DFT-HSE06 gives H in an interstitial position neighboring an Al substitutional on Si in orthorhombic Si2N2O (space group Cmc2_1) (most stable geometry for each charge state) (remark: the pair may not be bound; not checked against measurements) a (0/-2) charge transition level above the VBM at -1.5% hydrostatic volume change of 4.789 eV, a (0/-2) charge transition level above the VBM at +1.5% hydrostatic volume change of 4.686 eV, an ε(0/-2) − E_VBM at -2% biaxial (001) strain of 4.842 eV, a defect level E(0/-2) − E_v, uniaxially stressed along [100] to -1% strain of 4.768 eV and a defect level E(0/-2) − E_v, uniaxially stressed along [100] to +1% strain of 4.701 eV. optB88-vdW//rev-vdW-DF2 predicts that H2O2* → 2 OH* on PF3-precovered Ir(111) (2.9 PF3/nm²) (in-plane cell area 1.03 nm²) (remark: not checked against measurements) has a reaction energy E_rxn, non-interacting separate adsorbates of -2.33 eV. DFT-r2SCAN predicts that an In atom (bonded to 6 O; 3.74 Å from the defect) at interstitial H (charge -1; as H on metal; nearest metals Zn at 1.7 Å, Zn at 1.7 Å, In at 3.2 Å, In at 3.2 Å and Zn at 3.5 Å) in non-crystalline In–Ga–Zn oxide with [In]:[Ga]:[Zn] = 2:1:2 (remark: such values missed their lab check, which had only other elements; a learned potential made the glass; usually not the lowest form at this charge) has a C_Q (e²qQ/h) of ¹¹⁵In of 283 MHz and a η (EFG) of 0.81. LC-ωPBE-D3(BJ)/SMD//B3LYP-D4 gives OH⁻-induced splitting of Si(OH)3-OSi(OH)2F (SiO2 model cluster) at its Si–O bond under aqueous conditions (3 additional explicit waters, etchant concentration 1 mol/L, associative mechanism, alternative to the lowest-energy path located) (remark: this method missed its lab check) an effective activation Gibbs energy at 25 °C (maximum rise above the lowest preceding minimum, reactants included) of 65.8 kJ mol⁻¹. PBEsol ΔSCF on HSE06 geometries gives a Si atom (bonded to 1 H at 1.48 Å, 2 O at 1.64 to 1.65 Å and 1 Si at 2.31 Å; bonded to the added H; 0.2 Å into the Si0.5Ge0.5 from the interface) at interstitial H (charge 0; spin moment 1 μB; 0.6 Å into the amorphous SiO2 from the interface) in a stack of SiO2/Si0.5Ge0.5(001) system with the in-plane lattice parameter fixed to that of Si (remark: atoms' shifts narrowly missed their lab check; one small model of the interface; the alloy is an ordered stand-in; includes a wider rearrangement of the stack; the frozen core made Si's shifts 12% too large in test molecules) a Si 2p core-level shift in the initial-state approximation, with respect to the same atom in the absence of the defect of -0.19 eV and a Si 2p ΔBE, final-state part (with defect minus without, same atom) of -0.06 eV. LAK with a full core hole on r2SCAN geometries predicts that an O atom (neighbours Ga at 1.91 Å (which has 5 O), In at 2.04 Å (5 O), In at 2.07 Å (5 O); 3.92 Å from the defect) at an O vacancy (charge +2; the missing O was bonded to 3 In and 1 Ga; nearest metals Ga at 1.8 Å, In at 2.1 Å, In at 2.1 Å, In at 2.6 Å and Ga at 3.8 Å) in amorphous InGaO_x (In/Ga = 2/1) (remark: such values missed their lab check; a learned potential made the glass; includes a lasting rearrangement of the glass) has an O K-edge XANES onset shift (same atom, with defect minus without) of -0.13 eV and a shift in the center of gravity of the O K-edge absorption relative to the same atom without the defect of 0.08 eV. r2SCAN with HSE06 band edges predicts that a Sr substitutional on Zn in ordered inverse spinel Zn2SnO4 (space group P4_122) (4c site, 4 O neighbors, mean distance 1.99 Å, chemical potentials giving the lowest formation energy: Δμ(Sr) = -5.67 eV, Δμ(Zn) = -2.18 eV (elemental references)) (remark: not converged with the cell's size; not checked against measurements) has a formation energy at the VBM for charge state 0 of 1.22 eV and a formation energy for E_F in the middle of the band gap of 1.22 eV. DFT-HSE06 gives a Sr substitutional on Zn in cubic ZnTe (zinc telluride) (space group F-43m) (remark: spin-orbit coupling matters here, and is left out; a charge may not be stable) a (+2/0) charge transition level above the VBM of 0.14 eV and a (+2/0) charge transition level below the CBM of 2.18 eV. DFT-r2SCAN gives Zr diffusion by exchange with a vacancy in hexagonal Pd2Si (palladium silicide) (space group P-62m) (substitutional on the Pd site, paired with V_Pd) (remark: this method missed its lab check; the whole cell distorts, so it may depend on the cell's size) an activation energy of diffusion at a fixed vacancy concentration of 1.27 eV. harmonic transition-state theory on RPBE//rev-vdW-DF2 predicts that the dissociation of adsorbed MoBr4 into adsorbed MoBr3 and Br on the Cl-covered, Si-terminated Mo3Si(110) surface (7.4 Cl nm⁻²) (in-plane cell area 1.35 nm²) (remark: the layer rearranges into a higher form than its reference, and a lower one may exist; any barrier to entering the layer is left out; may be too fast, as any rise to the separated fragments isn't counted) has a log10(reaction probability per collision from the gas) at 300 °C, site blocking by the layer ignored of -14.1. RPBE predicts that a dangling bond on an As atom bonded to two Ga and one As, near the interface of Al2O3 deposited on the As-terminated GaAs(001) surface (1.6 Å into the GaAs from interface 2, the lower As-terminated (001) face of GaAs against Al2O3, total charge 0, reaction: As-H + H2O → As-OH + H2) (remark: one path at one site in one model; an end point may not be fully relaxed; not checked against measurements) has an energy of the final state with respect to the neutral passivated site alone and a free H2O molecule of 0.63 eV. DFT-r2SCAN gives Se on F's site in rutile MgF2 (space group P42/mnm) a net atomic charge of Se from Bader analysis, defect charge state -1 of -1.51 e.